Computed values

When V_O near the interface of orthorhombic HfO2 with its (100) face on amorphous SiO2 (interface 2, 3.0 Å deep in orthorhombic HfO2, Hf coordination 4) is calculated with HSE (remark: one site in one model; a metastable level; the defect moves or rebonds away from this site; a nearby site is lower; a lower state of another sort isn't counted; this method missed its lab check), the defect charge transition energy (+2/+1) above the valence band edge of orthorhombic HfO2 is 4.57 eV, the ε(+2/+1) below the CBM of orthorhombic HfO2 is 1.46 eV, the (+2/+1) charge transition level above the a-SiO2 VBM is 4.98 eV and the E_CBM(a-SiO2) − ε(+2/+1) is 2.49 eV.